First-principles data

DFT-r2SCAN run on MnCoPt3Ni3 (P4mm) finished: magnetic moment = 1.14 μB/atom
SevenNet-0 (machine-learned potential) run on Ba2H3NO6 (P-62m), +1.2% equibiaxial strain in (0001) finished: strain-induced change in total energy = 1.219 meV/atom, mean biaxial stress (tension positive) = 1.151 GPa